Simulation summary

Task: estimate the r2SCAN meta-GGA result for EuBi₃ [P4/mmm] (remark: doubtful).
Answer: near-Fermi-level density of states (DOS, window half-width ≈ 0.4 eV) 0.859 states/eV per atom

Q: What does PBE+D3(BJ) give for ordered SnS₀.₂₅Se₁.₇₅ [Pm] (at the lattice parameters of Mo₄SSe₇)?
A: The near-Fermi-level density of states (DOS, window half-width ≈ 0.4 eV) is 0.483 states/eV per atom.

Task: estimate the GFN1-xTB (tight binding) result for B₂NP [P3m1].
Answer: near-Fermi-level density of states (DOS, window half-width ≈ 0.4 eV) 0.201 states/eV per atom

Q: What does r2SCAN+rVV10 give for SnSi5C3Ge3 [P3m1]?
A: The near-Fermi-level density of states (DOS, window half-width ≈ 0.4 eV) is 0.108 states/eV per atom.

Task: estimate the DFT (PBE) result for Nb₅C₆ [P6₃/mcm] (at the lattice parameters of Nb₅N₆).
Answer: near-Fermi-level density of states (DOS, window half-width ≈ 0.4 eV) 0.383 states/eV per atom

Q: What does DFT (PBEsol) give for lacunar spinel V₄GaS₈ [F4̄3m] (uniaxially strained by +2.4% along [001]) (remark: doubtful: the average over energy may be far from the value at the Fermi level itself, and can even change the other way)?
A: The near-Fermi-level density of states (DOS, window half-width ≈ 0.4 eV) is 0.415 states/eV per atom and the spin polarisation of the electronic states near the Fermi level is -26.39 %.

Task: estimate the rSCAN result for ordered W₀.₅Mo₀.₅N [P3m1] (+2% equibiaxial strain in (0001)).
Answer: near-Fermi-level density of states (DOS, window half-width ≈ 0.4 eV) 0.382 states/eV per atom

Task: estimate the r2SCAN meta-GGA result for Nb₃MoCo₈ [P4̄m2] (at p = 12 GPa) (remark: doubtful: a missing or small moment may come from starting with too little spin, or none).
Answer: near-Fermi-level density of states (DOS, window half-width ≈ 0.4 eV) 1.425 states/eV per atom

Q: What does WC give for Cu₂CoSnSe₄ [Fmm2] ([100]–[010] shear strain: +0.75%)?
A: The near-Fermi-level density of states (DOS, window half-width ≈ 0.4 eV) is 0.500 states/eV per atom and the largest on-site spin moment is 1.747 Bohr magnetons.

Q: What does revPBE give for Ti₈C₅ [R3̄m] (at p = 16 GPa)?
A: The near-Fermi-level density of states (DOS, window half-width ≈ 0.4 eV) is 0.471 states/eV per atom.

Task: estimate the DFT-LDA result for Hg₆SeTe₅ [Cmmm].
Answer: near-Fermi-level density of states (DOS, window half-width ≈ 0.4 eV) 0.514 states/eV per atom

Task: estimate the LDA (VWN) result for ZrOs2 [P63/mmc] (+2.4% biaxial strain in the (0001) plane).
Answer: near-Fermi-level density of states (DOS, window half-width ≈ 0.4 eV) 0.961 states/eV per atom

Q: What does vdW-DF-cx give for HfCo₅NiGe₆ [Cmm2] (remark: doubtful: the result may owe much to the strain of another method's geometry)?
A: The near-Fermi-level density of states (DOS, window half-width ≈ 0.4 eV) is 0.745 states/eV per atom, the spin polarisation of the electronic states near the Fermi level is 0.74 % and the largest on-site spin moment is 0.096 Bohr magnetons.

Task: estimate the PBE+D3(BJ) result for TaMo3S4Se4 [P3m1].
Answer: near-Fermi-level density of states (DOS, window half-width ≈ 0.4 eV) 0.198 states/eV per atom

Task: estimate the DFT (PBEsol) result for Mo₇CrN₈ [P3m1].
Answer: near-Fermi-level density of states (DOS, window half-width ≈ 0.4 eV) 0.434 states/eV per atom

Q: What does r2SCAN meta-GGA give for ZrCo₆Ge₃Si₃ [P6̄m2] (uniaxially strained by -0.8% along [11̄00])?
A: The near-Fermi-level density of states (DOS, window half-width ≈ 0.4 eV) is 0.564 states/eV per atom, the energy relative to the unstrained structure is 0.778 meV per atom and the axial stress under uniaxial loading (tensile positive) is -2.472 GPa.